the reaction Ni(cyclo[CCHCHCHCH])* → Ni* + cyclo[CCHCHCHCH]* on Ni/Si-terminated NiSi(111) was studied in harmonic transition-state theory on optB88-vdW//rev-vdW-DF2 (remark: the same calculation in rev-vdW-DF2 missed its lab check on barriers; the saddle is mainly another motion than the bond's breaking), where its decadic logarithm of the forward rate coefficient in s⁻¹ at 200 °C equals 4.7, its decadic logarithm of the forward rate coefficient in s⁻¹ at 300 °C equals 6.2, its decadic logarithm of the forward rate coefficient in s⁻¹ at 400 °C equals 7.2 and its log10 of the reverse reaction rate per site in s⁻¹ at unit coverages and 300 °C equals 7.4.
Within DD-r2SCAN, F_O in α-quartz silica (space group #154) (minimum-energy configuration at every charge state) (remark: not checked against measurements) is found to have a lowest principal value of the defect elastic dipole, q = +1, Fermi energy at the valence-band maximum (expansion positive) of -2.6 eV, an intermediate principal double-force moment of the defect (elastic dipole, positive = expansive), charge +1, Fermi level at the top of the valence band of -0.2 eV and a largest principal value of the elastic dipole tensor in charge state +1 with the Fermi level at the VBM (positive for lattice expansion) of 0.7 eV.
one Hf atom on free-standing monolayer 1T-PtSe2 with one Se vacancy in the upper face was studied in rev-vdW-DF2 on r2SCAN+rVV10 geometries (remark: the same calculation in r2SCAN+rVV10 missed its lab check; a lower state that displaces an atom of the sheet isn't counted), where its E_ads at the most favorable site, referenced to the isolated atom, positive for binding equals 7.39 eV.
Within PBEsol + Landauer transport, F at the Σ11 (113)[1-10] symmetric tilt grain boundary in fcc Cu (substituting for Cu, 3.14 solute atoms per nm²) (remark: the same calculation in r2SCAN missed its lab check on pure metals' clean boundaries; may not be converged) is found to have an increase in resistance-area product over the clean boundary of 0.3 fΩ m², a resistance-area product of 0.366 fΩ m², a mean electron reflectance of 29.4 % and an area-normalised Landauer conductance, G/A of 0.8030 ×10¹⁵ S/m².
Within r²SCAN, P_B in zinc-blende boron nitride (charge state q = 0) is found to have an off-centre shift of phosphorus relative to the lattice site of 0.31 Å.
Within r2SCAN ΔSCF, interstitial C next to interstitial H in 4H-SiC (space group P63mc) (4H polytype, charge -1, on the C site with 4 Si at 1.88 to 1.90 Å, atom: C with 1 H at 1.09 Å, 1 C at 1.47 Å and 2 Si at 1.72 to 1.84 Å, part of the defect) (remark: such values missed their lab check; it made C-H's shift too negative) is found to have a C 1s core-level binding energy shift relative to the average over C sites in the perfect crystal of -1.08 eV.
Within PBEsol Born charges, the cell's unreacted O-H bonds (3, held in place) around the step O-H* + SiMe3(NMe2) → O-SiMe3* + HNMe2 on (OH + H)/Si(100)-(2×1) with one pair on every dimer and all pairs oriented alike along the row (simulation cell of 1.2 nm²) (remark: not checked against measurements; rough, from few k-points) is found to have a total IR intensity of their stretching modes before the reaction step (electric field normal to the surface) of 52 km/mol.
the aqueous cleavage of the Si-N bond of Si(NH2)3-NHSi(CH3)3 (a cluster model of SiCN) by acid hydrolysis with H3O⁺ (3 further explicit waters, etchant at 1 mol/L, associative path) was studied in LC-ωPBE-D3(BJ)/SMD//B3LYP-D4 (remark: this method missed its lab check; the vibrations don't confirm a saddle), where its G(TS6, Si-N breaking) − G(separated reactants) at 25 °C equals -36.8 kJ mol⁻¹.